{"compound": "Y3Cu3PdGa4", "space_group": "Imm2", "method": "PET-MAD-S 1.6 (machine-learned potential)", "shear modulus (Hill average) [GPa]": 44.74, "Young's modulus (Hill average) [GPa]": 114.9, "highest zone-centre vibration of the computed cell [cm⁻¹]": 227.5, "energy of mixing from Y3Pd4Ga4 and Y3Cu4Ga4 in the Immm structure [meV/atom]": -5.471, "Poisson's ratio (Hill average)": 0.284, "longitudinal speed of sound in a polycrystal [km/s]": 4.587}
{"compound": "Pd2Zn5", "space_group": "P4/mbm", "method": "MACE-MPA-0 (machine-learned potential)", "shear modulus (Hill average) [GPa]": 39.17, "Young's modulus (Hill average) [GPa]": 104.0, "elastic constant C11 [GPa]": 167.6, "elastic constant C12 [GPa]": 75.69, "elastic constant C13 [GPa]": 56.77, "elastic constant C33 [GPa]": 193.9}
{"compound": "Zn5HgTe6", "space_group": "P31m", "method": "MACE-MPA-0+D3(BJ) (machine-learned potential)", "shear modulus (Hill average) [GPa]": 18.49, "Young's modulus (Hill average) [GPa]": 49.48, "highest zone-centre vibration of the computed cell [cm⁻¹]": 187.1, "energy of mixing from ZnTe and HgTe in the P63mc structure [meV/atom]": 2.285, "Poisson's ratio (Hill average)": 0.338, "longitudinal speed of sound in a polycrystal [km/s]": 3.537}
{"compound": "ZrTi2Mn", "space_group": "P4/mmm", "method": "PET-OMat-S (machine-learned potential)", "shear modulus (Hill average) [GPa]": 37.19, "Young's modulus (Hill average) [GPa]": 100.9, "elastic constant C11 [GPa]": 219.0, "elastic constant C12 [GPa]": 77.56, "elastic constant C13 [GPa]": 78.16, "elastic constant C33 [GPa]": 158.0}
{"compound": "In2AlGa3N2As4", "space_group": "P1", "method": "PET-OMat-S (machine-learned potential)", "shear modulus (Hill average) [GPa]": 38.43, "Young's modulus (Hill average) [GPa]": 97.97, "highest zone-centre vibration of the computed cell [cm⁻¹]": 647.3, "energy of mixing from InAl2NAs2 and InGa2NAs2 in the Cm structure [meV/atom]": 5.811, "Poisson's ratio (Hill average)": 0.275, "Vickers hardness (empirical estimate) [GPa]": 5.803}
{"compound": "zinc-blende magnesium sulphide", "method": "WC", "shear modulus (Hill average) [GPa]": 17.89, "Young's modulus (Hill average) [GPa]": 48.66, "elastic constant C11 [GPa]": 70.48, "elastic constant C12 [GPa]": 51.75, "elastic constant C44 [GPa]": 27.55, "Poisson's ratio (Hill average)": 0.360}
{"compound": "ZrTi3PdAu", "space_group": "I4/mmm", "method": "PET-OMat-S (machine-learned potential)", "remark": "doubtful: it relaxed to a cell whose proportions differ from the given one's by over 8%", "shear modulus (Hill average) [GPa]": 34.47, "Young's modulus (Hill average) [GPa]": 94.70, "highest zone-centre vibration of the computed cell [cm⁻¹]": 273.0, "energy of mixing from Zr4PdAu and Ti4PdAu in the P4/mmm structure [meV/atom]": 25.62, "Poisson's ratio (Hill average)": 0.373, "longitudinal speed of sound in a polycrystal [km/s]": 4.519}
{"compound": "MgHf4In5", "space_group": "P4/mmm", "method": "PET-OMAD-S (machine-learned potential)", "remark": "doubtful: the cell is unstable against strain in DFT", "shear modulus (Hill average) [GPa]": 24.23, "Young's modulus (Hill average) [GPa]": 66.18, "elastic constant C11 [GPa]": 123.9, "elastic constant C12 [GPa]": 44.55, "elastic constant C13 [GPa]": 66.85, "elastic constant C33 [GPa]": 141.7}
{"compound": "ZrGeO4 (zirconium germanate)", "space_group": "I41/a", "method": "MACE-MPA-0 (machine-learned potential)", "shear modulus (Hill average) [GPa]": 86.26, "Young's modulus (Hill average) [GPa]": 227.1, "elastic constant C11 [GPa]": 369.4, "elastic constant C12 [GPa]": 144.0, "elastic constant C13 [GPa]": 137.1, "elastic constant C33 [GPa]": 290.2}
{"compound": "Ge4S2SeTe", "space_group": "R3m", "method": "PET-OMat-S (machine-learned potential)", "shear modulus (Hill average) [GPa]": 18.95, "Young's modulus (Hill average) [GPa]": 47.99, "elastic constant C11 [GPa]": 78.52, "elastic constant C12 [GPa]": 24.88, "elastic constant C13 [GPa]": 25.48, "elastic constant C33 [GPa]": 31.83}
{"compound": "Ca4Co4B3C", "space_group": "I4mm", "method": "SevenNet-0 (machine-learned potential)", "shear modulus (Hill average) [GPa]": 24.09, "Young's modulus (Hill average) [GPa]": 62.85, "highest zone-centre vibration of the computed cell [cm⁻¹]": 605.5, "energy of mixing from CaCoC and CaCoB in the P4/nmm structure [meV/atom]": 3.107, "Poisson's ratio (Hill average)": 0.304, "longitudinal speed of sound in a polycrystal [km/s]": 4.940}
{"compound": "Rb2CaZn2Se3S", "space_group": "Cm", "method": "r²SCAN", "shear modulus (Hill average) [GPa]": 17.45, "Young's modulus (Hill average) [GPa]": 43.39, "energy of mixing from Rb2CaZn2Se4 and Rb2CaZn2S4 in the C2/m structure [meV/atom]": 9.725, "Poisson's ratio (Hill average)": 0.243, "longitudinal speed of sound in a polycrystal [km/s]": 3.540, "transverse speed of sound in a polycrystal [km/s]": 2.062}
{"compound": "TiAg8", "space_group": "I4/mmm", "method": "EAM (force field)", "shear modulus (Hill average) [GPa]": 30.09, "Young's modulus (Hill average) [GPa]": 81.60, "elastic constant C11 [GPa]": 147.6, "elastic constant C12 [GPa]": 51.93, "elastic constant C13 [GPa]": 84.34, "elastic constant C33 [GPa]": 114.4}
{"compound": "ScAl4As3Se3", "space_group": "Pmm2", "method": "PET-OMat-S (machine-learned potential)", "shear modulus (Hill average) [GPa]": 16.02, "Young's modulus (Hill average) [GPa]": 42.26, "highest zone-centre vibration of the computed cell [cm⁻¹]": 400.1, "energy of mixing from Al5As3Se3 and Sc5As3Se3 in the Pmm2 structure [meV/atom]": 51.26, "Poisson's ratio (Hill average)": 0.319, "longitudinal speed of sound in a polycrystal [km/s]": 4.122}
{"compound": "Sc3CuZn3Si2", "space_group": "P-62m", "method": "PET-OMat-S (machine-learned potential)", "shear modulus (Hill average) [GPa]": 64.66, "Young's modulus (Hill average) [GPa]": 157.7, "elastic constant C11 [GPa]": 163.5, "elastic constant C12 [GPa]": 39.25, "elastic constant C13 [GPa]": 71.15, "elastic constant C33 [GPa]": 156.8}
{"compound": "Fr3K2AgP2", "space_group": "R-3m", "method": "PET-MAD-S 1.6 (machine-learned potential)", "shear modulus (Hill average) [GPa]": 6.68, "Young's modulus (Hill average) [GPa]": 18.17, "elastic constant C11 [GPa]": 34.13, "elastic constant C12 [GPa]": 19.62, "elastic constant C13 [GPa]": 12.91, "elastic constant C33 [GPa]": 35.80}
{"compound": "Ba2MgCd", "space_group": "P4/mmm", "method": "PET-OMat-S (machine-learned potential)", "shear modulus (Hill average) [GPa]": 11.34, "Young's modulus (Hill average) [GPa]": 27.62, "highest zone-centre vibration of the computed cell [cm⁻¹]": 151.3, "energy of mixing from BaMg and BaCd in the Pmma structure [meV/atom]": 7.226, "Poisson's ratio (Hill average)": 0.218, "longitudinal speed of sound in a polycrystal [km/s]": 2.726}
{"compound": "SrCaMg4Ag2", "space_group": "Pmm2", "method": "PET-OMat-S (machine-learned potential)", "shear modulus (Hill average) [GPa]": 14.13, "Young's modulus (Hill average) [GPa]": 37.20, "highest zone-centre vibration of the computed cell [cm⁻¹]": 248.9, "Poisson's ratio (Hill average)": 0.316, "longitudinal speed of sound in a polycrystal [km/s]": 3.895, "transverse speed of sound in a polycrystal [km/s]": 2.020}
{"compound": "Au6CuAl2", "space_group": "Fmmm", "method": "EAM (force field)", "remark": "doubtful: it relaxed to a cell whose proportions differ from the given one's by over 8%", "shear modulus (Hill average) [GPa]": 30.28, "Young's modulus (Hill average) [GPa]": 84.62, "Poisson's ratio (Hill average)": 0.397, "longitudinal speed of sound in a polycrystal [km/s]": 3.495, "transverse speed of sound in a polycrystal [km/s]": 1.442, "elastic Debye temperature [K]": 191.0}
{"compound": "Zr4Pt4SnGeSi2", "space_group": "Pm", "method": "HSE", "shear modulus (Hill average) [GPa]": 73.55, "Young's modulus (Hill average) [GPa]": 191.6, "energy of mixing from Zr2Pt2GeSi and Zr2Pt2SnSi in the R3m structure [meV/atom]": 5.484, "Poisson's ratio (Hill average)": 0.303, "longitudinal speed of sound in a polycrystal [km/s]": 5.144, "transverse speed of sound in a polycrystal [km/s]": 2.736}
{"compound": "Na2LaSbTe2S2", "space_group": "P2/m", "method": "r²SCAN", "shear modulus (Hill average) [GPa]": 20.97, "Young's modulus (Hill average) [GPa]": 52.04, "Poisson's ratio (Hill average)": 0.241, "longitudinal speed of sound in a polycrystal [km/s]": 3.725, "transverse speed of sound in a polycrystal [km/s]": 2.176, "elastic Debye temperature [K]": 233.0}
{"compound": "TaRhAl2", "space_group": "P4/mmm", "method": "PET-MAD-S 1.6 (machine-learned potential)", "shear modulus (Hill average) [GPa]": 88.13, "Young's modulus (Hill average) [GPa]": 226.7, "elastic constant C11 [GPa]": 312.1, "elastic constant C12 [GPa]": 95.30, "elastic constant C13 [GPa]": 128.8, "elastic constant C33 [GPa]": 260.2}
{"compound": "Sc3As2S", "space_group": "C2/m", "method": "PET-MAD-S 1.6 (machine-learned potential)", "shear modulus (Hill average) [GPa]": 58.66, "Young's modulus (Hill average) [GPa]": 143.2, "Poisson's ratio (Hill average)": 0.220, "longitudinal speed of sound in a polycrystal [km/s]": 6.048, "transverse speed of sound in a polycrystal [km/s]": 3.623, "elastic Debye temperature [K]": 442.5}
{"compound": "Sr3PbCu2O4F4", "space_group": "Amm2", "method": "SevenNet-l3i5 (machine-learned potential)", "shear modulus (Hill average) [GPa]": 37.72, "Young's modulus (Hill average) [GPa]": 98.53, "highest zone-centre vibration of the computed cell [cm⁻¹]": 415.1, "energy of mixing from Sr2CuO2F2 and Pb2CuO2F2 in the I4/mmm structure [meV/atom]": -7.587, "Poisson's ratio (Hill average)": 0.306, "longitudinal speed of sound in a polycrystal [km/s]": 4.819}